Computed values

Within r2SCAN, the (010) surface of Mn2Fe3Al3 in Immm (5.9 Å film) (remark: doubtful: it includes the strain energy of another functional's geometry) is found to have a specific surface energy of 2.05 J/m^2.
BaMn$_{2}$PAs(100) in I4mm (7.6 Å film) was studied in MACE-MPA-0 (machine-learned potential), where its specific surface energy equals 1.07 J/m^2.
orthorhombic YFeO$_{3}$(001) in Pnma (10.3 Å film) was studied in HSE06 (remark: doubtful: it includes the strain energy of another functional's geometry), where its specific surface energy equals 0.69 J/m^2.
Within r2SCAN, the (110) surface of Ta4WCr in P4/mmm (9.0 Å film) is found to have a specific surface energy of 2.76 J/m^2.
Within HISS, Sr$_{2}$Zr$_{3}$O$_{8}$(110) in C2/m (16.9 Å film) (remark: doubtful: it includes the strain energy of another functional's geometry) is found to have a specific surface energy of 1.09 J/m^2.
Within PBEsol, V$_{2}$FeGa(110) in Ama2 (5.6 Å film) (remark: doubtful) is found to have a specific surface energy of 2.65 J/m^2.
Within PBEsol, LaPt$_{4}$Zn$_{2}$Al(10-10) in R-3m (4.9 Å film) is found to have a specific surface energy of 1.43 J/m^2.
Within MS1, AgCu$_{4}$(001) in C2/m (4.1 Å film) (remark: doubtful: it includes the strain energy of another functional's geometry) is found to have a specific surface energy of 1.68 J/m^2.